Simulation summary

## UNaBrCl4 (space group C2/m)
r²SCAN+U results
band centre from the valence band top (filled shells, Cl 3p): -2.27 eV

## UAgBr5 (space group C2/c)
r²SCAN+rVV10 results
band centre from the valence band top (filled shells, Br 4p): -2.70 eV

## Rb2Pu2TiS6 (space group C2/m)
r²SCAN+rVV10 results
band centre from the valence band top (filled shells, Ti 3d): -3.57 eV
electrons per atom (filled shells, S 3p): 4.7
band centre from the valence band top (filled shells, S 3p): -3.14 eV

## VK2P2S7 (space group C2/m)
r²SCAN+rVV10 results
band centre from the valence band top (filled shells, S 3p): -2.74 eV

## Pu2KI6 (space group P-31m)
r²SCAN+U results
band centre from the valence band top (filled shells, I 5p): -3.46 eV

## Rb2CsBP2 (space group C2/c)
r²SCAN+rVV10 results
band centre from the valence band top (filled shells, P 3p): -1.46 eV

## NbRbBr3Cl3 (space group R3m)
r²SCAN+rVV10 results
band centre from the valence band top (filled shells, Cl 3p): -2.25 eV

## PaCuKTe3 (space group Cmcm)
r²SCAN+rVV10 results
band centre from the valence band top (filled shells, Pa 5f): -0.74 eV
electrons per atom (filled shells, Te 5s): 1.7
band centre from the valence band top (filled shells, Te 5s): -11.20 eV
electrons per atom (filled shells, Te 5p): 4.5
band centre from the valence band top (filled shells, Te 5p): -2.80 eV